Simulation summary

When a C atom (in C5H5; bonded to H and 2 C; C-C 1.36 to 1.47 Å; one of 2 alike) of the adsorbed product of the step MgCp2 → Mg(C5H5)* + C5H5* on bare Si(100) in the p(2×2) buckled-dimer reconstruction (coverage 0.85 per nm²) is calculated with PBEsol ΔSCF on r2SCAN+rVV10 geometries (remark: not checked against measurements; the product may have lower forms; less sure, as electrons probably drifted into a level that the hole pulls down), the C 1s binding energy shift relative to C bonded to H, 2 C and Mg in gas-phase MgCp2 is -0.53 eV.